First-principles data

GeO2 (Ima2) was studied in DFT (r2SCAN), where its maximum longitudinal piezoelectric coefficient e33* equals 0.29 C m⁻², its max. longitudinal piezo coefficient d equals 8.1 pC/N, its maximum shear piezoelectric charge constant equals 10.7 pC/N, its longitudinal piezoelectric g constant maximised over direction equals 194 mV m/N, its largest electromechanical coupling k_t² equals 4.9 % and its maximum squared thickness-shear coupling factor equals 7.7 %. Bi2Cu2O2SeS (P4mm) was studied in DFT (r2SCAN), where its maximum longitudinal piezoelectric coefficient e33* equals 0.96 C m⁻², its max. longitudinal piezo coefficient d equals 9.5 pC/N, its maximum shear piezoelectric charge constant equals 18.4 pC/N, its hydrostatic charge coefficient dh (absolute value) equals 9.1 pC/N, its longitudinal piezoelectric g constant maximised over direction equals 22.8 mV m/N and its largest electromechanical coupling k_t² equals 2.3 %.